the BaGe/InAs(001) interface was studied in r²SCAN with HSE06 band edges (remark: this method failed its lab check), where its electron Schottky barrier equals -0.66 eV and its hole Schottky barrier equals 0.91 eV. the TaIr3/β-Ga2O3(100) interface was studied in r²SCAN with HSE06 band edges (remark: this method failed its lab check), where its electron Schottky barrier equals 0.61 eV and its hole Schottky barrier equals 3.57 eV. Within r²SCAN+rVV10 with HSE06 band edges, a tetragonal MoO2(101) contact to tetragonal MgF2(110) (remark: this method failed a lab check: a barrier's change between two metals on one substrate) is found to have an electron Schottky barrier of 3.19 eV and a hole Schottky barrier of 6.44 eV. Within r²SCAN with HSE06 band edges, the Re/InGaP2(001) interface (remark: this method failed a lab check: a barrier's change between two contacts on one III–V crystal; this method failed a lab check: a barrier's change between two nitrides or other such compounds on Si or Ge) is found to have an electron Schottky barrier of 0.69 eV and a hole Schottky barrier of 1.04 eV. the CoAl/diamond(110) interface was studied in r²SCAN with HSE06 band edges (remark: this method failed its lab check), where its electron Schottky barrier equals 3.94 eV and its hole Schottky barrier equals 1.36 eV. the CuAl/4H-SiC(000-1) interface was studied in r²SCAN with HSE06 band edges (remark: this method failed its lab check), where its electron Schottky barrier equals 2.46 eV and its hole Schottky barrier equals 0.68 eV. Within r²SCAN+rVV10 with HSE06 band edges, Cr(110) on PbWO4(001) (scheelite structure) is found to have an electron Schottky barrier of 1.11 eV. Within r²SCAN+rVV10 with HSE06 band edges, a tetragonal VNi3(001) contact to SiO2(001) (P41212) (remark: this method failed a lab check: a barrier's change between two metals on one substrate) is found to have an electron Schottky barrier of 3.01 eV and a hole Schottky barrier of 4.54 eV. Within r²SCAN with HSE06 band edges, the HfGe2/AlN(000-1) interface (remark: this method failed its lab check) is found to have an electron Schottky barrier of 2.97 eV and a hole Schottky barrier of 2.64 eV. 1L-WS2 in contact with HfTe2 was studied in r²SCAN+rVV10 with HSE06 band edges (remark: this method failed a lab check: a barrier's change between two contacts, against spectra), where its electron Schottky barrier equals 1.047 eV and its hole Schottky barrier equals 1.019 eV. Ir(001) deposited on SnO2-ended BaSnO3(001) was studied in r²SCAN+rVV10 with HSE06 band edges, where its electron Schottky barrier equals 0.74 eV. a tetragonal Mo2B(101) contact to cubic ZnS(110) was studied in r²SCAN+rVV10 with HSE06 band edges (remark: this method failed a lab check: a barrier's change between two metals on one substrate), where its electron Schottky barrier equals 1.34 eV and its hole Schottky barrier equals 2.06 eV. a tetragonal NbAs(101) contact to hexagonal MoTe2(0001) was studied in r²SCAN+rVV10 with HSE06 band edges (remark: this method failed a lab check: a barrier's change between two metals on one substrate), where its electron Schottky barrier equals 0.30 eV and its hole Schottky barrier equals 0.91 eV. Within r²SCAN, Se_Si at the Y3Si5(0001)/Si(111) interface (incorporated dose: 1.3x10^14 at/cm2) (remark: a lone dopant may differ; an idealized interface; this method failed its lab check) is found to have a Schottky barrier height for electrons, φ_Bn of 0.06 eV and a φ_B,p of 0.72 eV. Within r²SCAN+rVV10 with HSE06 band edges, a cubic Ni3Si(100) contact to rhombohedral LiNbO3(11-20) (remark: this method failed a lab check: a barrier's change between two metals on one substrate) is found to have an electron Schottky barrier of 1.33 eV and a hole Schottky barrier of 3.70 eV. Within r²SCAN+rVV10 with HSE06 band edges, Sb(0001) deposited on anatase-structured TiO2(001) is found to have an electron Schottky barrier of 0.20 eV.